Within HSE, Ca₂MoO₅ (space group C2) is found to have a calculated electronic band gap of 4.55 eV.